At the r2SCAN meta-GGA level, the TaRuCoGa (110) surface in F-43m, #216 (4.3 Å slab) shows a near-Fermi-level density of states (DOS, window half-width ≈ 0.2 eV) of 0.532 states/eV per atom, a DOS spin polarization near E$_F$ of -37.20 % and a largest atomic spin magnetic moment of 0.694 μB.

At the mBEEF level, the Mg$_8$La (110) surface in I4/mmm, #139 (20.3 Å slab) shows a near-Fermi-level density of states (DOS, window half-width ≈ 0.2 eV) of 0.500 states/eV per atom.

At the r2SCAN+SOC level, AuAg$_2$In in I4/mmm, #139 shows a near-Fermi-level density of states (DOS, window half-width ≈ 0.2 eV) of 0.290 states/eV per atom and a mean carrier speed at the Fermi energy of 11.58 10⁵ m/s.

At the BLYP level, La2NBi in P4/nmm shows a near-Fermi-level density of states (DOS, window half-width ≈ 0.2 eV) of 0.136 states/eV per atom.

According to r2SCAN meta-GGA, the ScHf$_2$Zr$_3$N$_6$ (010) surface in C2/m, #12 (14.4 Å slab) has a near-Fermi-level density of states (DOS, window half-width ≈ 0.2 eV) of 0.382 states/eV per atom.

According to rev-vdW-DF2, the ZnAl (110) surface in P4/mmm, #123 (6.0 Å slab) has a near-Fermi-level density of states (DOS, window half-width ≈ 0.2 eV) of 0.445 states/eV per atom.

At the SCAN+rVV10 level, the V$_3$Ni$_2$ (001) surface in I4/mmm, #139 (9.5 Å slab) shows a near-Fermi-level density of states (DOS, window half-width ≈ 0.2 eV) of 1.258 states/eV per atom.

According to HSE06 hybrid DFT, CuInSn in P4$_2$/mmc, #131 has a near-Fermi-level density of states (DOS, window half-width ≈ 0.2 eV) of 0.301 states/eV per atom.

At the rVV10 level, a sheet of vanadium(IV) selenide in P-6m2, #187 (2 layers thick) shows a near-Fermi-level density of states (DOS, window half-width ≈ 0.2 eV) of 0.276 states/eV per atom, a DOS spin polarization near E$_F$ of -68.52 % and a largest atomic spin magnetic moment of 0.953 μB.

According to DFT (PBEsol), a (001) film of LaCuIn2 (about 11 Å thick (on the ordered crystal's own axes)) has a near-Fermi-level density of states (DOS, window half-width ≈ 0.2 eV) of 0.698 states/eV per atom.

At the r2SCAN+rVV10 level, MgVRu$_2$ in P4/mmm, #123 shows a near-Fermi-level density of states (DOS, window half-width ≈ 0.2 eV) of 0.652 states/eV per atom and a mean carrier speed at the Fermi energy of 3.975 10⁵ m/s.

At the HSE06 hybrid DFT level, Ru5Pt4 in I4/mmm shows a near-Fermi-level density of states (DOS, window half-width ≈ 0.2 eV) of 0.590 states/eV per atom.

According to r2SCAN+D3(BJ)-ATM, the TiNb$_{10}$ (001) surface in C2/m, #12 (12.3 Å slab) has a near-Fermi-level density of states (DOS, window half-width ≈ 0.2 eV) of 1.325 states/eV per atom.

At the vdW-DF-cx level, a (001) film of ZrWSi (about 8 Å thick (on the ordered crystal's own axes), with Ta for the outermost Zr) shows a near-Fermi-level density of states (DOS, window half-width ≈ 0.2 eV) of 0.644 states/eV per atom.

According to DFT-LDA, CaNiCN in P4/nmm, #129 has a near-Fermi-level density of states (DOS, window half-width ≈ 0.2 eV) of 0.308 states/eV per atom.

At the HISS level, the Pt$_3$In$_2$Sb (010) surface in Cmcm, #63 (10.6 Å slab) (remark: doubtful) shows a near-Fermi-level density of states (DOS, window half-width ≈ 0.2 eV) of 0.384 states/eV per atom.

At the vdW-DF3-opt1 level, Sr2MgPt2Sn3 in Cm shows a near-Fermi-level density of states (DOS, window half-width ≈ 0.2 eV) of 0.395 states/eV per atom.

According to MS1, the (001) surface of MoNi2 in Cmcm (8.3 Å film) has a near-Fermi-level density of states (DOS, window half-width ≈ 0.2 eV) of 0.859 states/eV per atom.

At the r2SCAN meta-GGA level, the (11-20) surface of Pd2Cu7 in P-31m (6.8 Å film) shows a near-Fermi-level density of states (DOS, window half-width ≈ 0.2 eV) of 0.385 states/eV per atom.

According to DFT (PBEsol), a (100) film of WB (about 10 Å thick, with Fe for the outermost W) has a near-Fermi-level density of states (DOS, window half-width ≈ 0.2 eV) of 0.440 states/eV per atom, a DOS spin polarization near E$_F$ of -19.62 % and a largest atomic spin magnetic moment of 1.782 μB.

According to DFT (PBEsol), the (110) surface of Ca2Ag in Pnma (3.5 Å film) (remark: doubtful) has a near-Fermi-level density of states (DOS, window half-width ≈ 0.2 eV) of 0.794 states/eV per atom.

According to r2SCAN meta-GGA, the (110) surface of VB in I41/amd (5.3 Å film) has a near-Fermi-level density of states (DOS, window half-width ≈ 0.2 eV) of 0.463 states/eV per atom.

At the HSE06 hybrid DFT level, a (110) film of MgAuIn (about 9 Å thick, with Hg for the outermost Au) shows a near-Fermi-level density of states (DOS, window half-width ≈ 0.2 eV) of 0.421 states/eV per atom.

At the r2SCAN meta-GGA level, the Au$_4$Ag$_3$ (010) surface in Immm, #71 (10.2 Å slab) shows a near-Fermi-level density of states (DOS, window half-width ≈ 0.2 eV) of 0.260 states/eV per atom.